Calculated properties

InGaZnO4 in the amorphous phase, O atom (bonded to 2 In and 2 Ga; to 1 In and 2 Ga without the defect; 3.78 Å from the defect) at an O vacancy (charge +2; the missing O was bonded to 1 In, 1 Ga and 1 Zn; nearest metals In at 2.2 Å, Ga at 2.4 Å, Zn at 2.7 Å, Zn at 2.8 Å and In at 3.2 Å) / HSE06 on r2SCAN geometries (remark: such values missed their lab check; a learned potential made the glass) / quadrupole coupling C_Q of ¹⁷O -2.66 MHz